Simulation summary

- hydroxylated α-cristobalite SiO2(101) (single silanols, 4.9 OH/nm²), reaction Al-O-H* + LaCp3 → Al-O-La(C5H5)2* + CpH (next cycle's ligand exchange; following O-H* + AlMe3 → O-AlMe2* + CH4 and then O-AlMe2* + H2O → O-AlMe(OH)* + CH4 and then O-AlMe(OH)* + H2O → O-Al(OH)2* + CH4; the grafted Al is bonded to one O and one OH of the surface), 1.63 nm² surface cell: rev-vdW-DF2//r2SCAN+rVV10 (remark: r2SCAN+rVV10 missed its lab check on barriers; the reference surface relaxed to a lower form; the starting fragment isn't quite the equation's) activation energy E_a measured from the adsorbed state 0.41 eV, E(TS) − E(separated reactants) -1.01 eV, reverse activation energy relative to the adsorbed products 0.60 eV, overall barrier height including desorption, max(E_j − E_i) over all states i and later states j 0.82 eV